{"formula": "tetragonal BaTiO3", "xc": "r²SCAN+rVV10", "density [g/cm³]": 6.05, "energy above competing phases [meV/atom]": -47, "cohesive energy [eV/atom]": 6.63, "experimental value": "density = 6.02 g/cm³ (tetragonal, calculated from crystal structure)"}
{"formula": "orthorhombic Be1 Ca1 Rh1", "sg": "No. 62", "xc": "PBE", "density [g/cm³]": 4.85, "energy above competing phases [meV/atom]": 117, "cohesive energy [eV/atom]": 4.11, "states at Fermi level [per eV per atom]": 0.44}
{"formula": "Ca(O2)2", "sg": "C2/m", "xc": "r2SCAN", "density [g/cm³]": 2.69, "energy above competing phases [meV/atom]": 131, "cohesive energy [eV/atom]": 3.87, "states at Fermi level [per eV per atom]": 0.05}
{"formula": "cubic Cs2 Ga1 H6 Na1", "sg": "No. 225", "xc": "r2SCAN", "density [g/cm³]": 3.84, "energy above competing phases [meV/atom]": 57, "cohesive energy [eV/atom]": 2.15}